Q: What does PBE+D3(BJ) give for the ordered AlAs₀.₅P₀.₅ (010) surface in Pmc2₁ (film thickness 13.6 Å)?
A: The electron affinity is 3.87 eV.

Task: estimate the LDA (VWN) result for the PdAl₂ (111) surface in Fm3̄m (film thickness 13.7 Å).
Answer: mean density of states in a window of roughly ±0.2 eV centred on E_F 0.411 states/eV per atom

Q: What does DFT (PBEsol) give for Hf₃ZnCo₂Ga₃ in P6̄?
A: The mean density of states in a window of roughly ±0.4 eV centred on E_F is 0.451 states/eV per atom.

Q: What does PET-OMAD-S (machine-learned potential) give for a neutral Te-on-Ge antisite defect in GeBiSbTe₄ in R3m (28-site supercell, all Δμ = 0 relative to the elemental phases) (remark: doubtful: it includes the strain energy of another functional's geometry)?
A: The formation energy E_f is 0.65 eV.

Task: estimate the DFT (PBE) result for the CdGePAs (112̄0) surface in R3m (film thickness 6.2 Å).
Answer: mean density of states in a window of roughly ±0.2 eV centred on E_F 0.298 states/eV per atom

Q: What does DFT (PBEsol) give for the (110) surface of TiVGe2Si2 in F222 (8.4 Å film) (remark: doubtful: it includes the strain energy of another functional's geometry)?
A: The surface formation energy is 2.20 J/m2.

Task: estimate the PET-OMat-S (machine-learned potential) result for La₄Au₂CuAgAl₁₂ in I4mm.
Answer: bulk modulus 81 GPa

Q: What does DFT (r2SCAN) give for Nb₃B₂ in P4/mbm?
A: The mean density of states in a window of roughly ±0.4 eV centred on E_F is 0.295 states/eV per atom.